Within r2SCAN-D4/SMD//B3LYP-D4, the wet-etch step in which HF2⁻(aq) cleaves the Si-Si bond of SiH3-SiH3 (cluster model of Si) (3 further explicit waters, etchant at 1 mol/L, associative path) (remark: this method missed its lab check) is found to have a Gibbs energy of the reactant complex relative to the separated reactants (25 °C) of 26.5 kJ/mol, a Gibbs energy of the first transition state relative to the separated reactants (Si-F forms and 2 H transfers, 25 °C) of 62.2 kJ/mol, a Gibbs energy of the first intermediate relative to the separated reactants (adduct, 25 °C) of 56.6 kJ/mol, a Gibbs energy of the second intermediate relative to the separated reactants (with the bond broken and a new group on the center, 25 °C) of 93.1 kJ/mol, a Gibbs energy of the third intermediate relative to the separated reactants (with the bond broken and a new group on the center, 25 °C) of 89.1 kJ/mol and a Gibbs energy of the product complex relative to the separated reactants (25 °C) of -66.3 kJ/mol.